Simulation summary

Q: What does rev-vdW-DF2 give for a sheet of BiSbS3 (C2/m) (2 layers)?
A: The EA is 5.21 eV.

Q: What does SOGGA give for Ca substituting for Ta in AlB2-type TaB2 (P6/mmm) (1 in 24)?
A: The density of electronic states g(E) within roughly 0.4 eV on either side of the Fermi level is 0.294 states/eV per atom.

Q: What does HSE give for SnGe5 (Cmc2_1)?
A: The theoretical direct band gap is 0.304 eV.

Task: estimate the r²SCAN result for InAg2Y3 (P4/mmm).
Answer: density of electronic states g(E) within roughly 0.2 eV on either side of the Fermi level 0.641 states/eV per atom